Formula  Space group  System  Method  Remark  E_surf [J/m2]
LiGe3SbTe5  R3m  (11-20) surface plane  r²SCAN  -  0.3
Ba2DySbO6  Fm-3m  (311) surface plane  r²SCAN  may be polar  1.5
RhTe  P63/mmc  (20-21) surface  r2SCAN+rVV10  -  0.7
Mo7SF48  Im-3m  (100) surface plane  r2SCAN+rVV10  -  0.0
KTl(CN)4  I41/a  (110) surface plane  r2SCAN+rVV10  -  0.2
Mg2Rh3Al  Cmmm  (131) surface plane  r²SCAN  -  1.9
HgBeSi2N4  I-4  (121) surface plane  r²SCAN  may be polar  1.8
GdLu3O6  Ibca  (011) surface  r²SCAN  -  1.4
HoIn  Pm-3m  (110) surface plane  r²SCAN  -  1.0
clinopyroxene MgGeO3  C2/c  (110) surface  r²SCAN  -  1.0
CaPdIn2  Cmcm  (112) surface plane  r²SCAN  -  0.9
Pb7ZrSn8Te16  C2/m  (010) surface plane  r2SCAN+rVV10  -  0.5
Lu3Ni2Ga4  P-6  (20-21) surface, no spin  r²SCAN  -  1.5
YB  R-3m  (01-18) surface plane  r2SCAN+D4  -  1.3
rock-salt YAs  -  (100) surface plane  r²SCAN  -  0.7
EuNi2Sb2  I4/mmm  (001) surface  r2SCAN+rVV10  -  1.0